Simulation summary

CdZnS2 (P-4m2) by PET-MAD-S 1.6 (machine-learned potential) => total energy with respect to the P63mc structure -18.09 meV per atom
BaO (F-43m) by rigid-ion Morse (force field) => total energy with respect to the P63mc structure 90.51 meV per atom
rock-salt SiC (Fm-3m) by DFT-HSE06 (remark: doubtful: it includes the strain energy of another functional's geometry) => total energy with respect to the P63mc structure 793.1 meV per atom
BaPdO3 (Pm-3m) by LDA (VWN) (remark: doubtful: it includes the strain energy of another functional's geometry) => total energy with respect to the P63mc structure 122.7 meV per atom
ZrTaAlC (P-3m1) by HSE12 (remark: doubtful: it includes the strain energy of another functional's geometry) => total energy with respect to the P63mc structure 40.39 meV per atom
CaAuAs (I41md) by PBEsol+D3(BJ) (remark: doubtful: it includes the strain energy of another functional's geometry) => total energy with respect to the P63mc structure 94.26 meV per atom
TiTaAlC (P-3m1) by HSE12s (remark: doubtful: it includes the strain energy of another functional's geometry) => total energy with respect to the P63mc structure 25.63 meV per atom
Sc2N (I41/amd) by r2SCAN+rVV10 (remark: doubtful: it includes the strain energy of another functional's geometry) => total energy with respect to the P63mc structure 9.88 meV per atom
SrCaNCl (R-3m) by DFT (LDA) (remark: doubtful: it includes the strain energy of another functional's geometry) => total energy with respect to the P63mc structure -4.67 meV per atom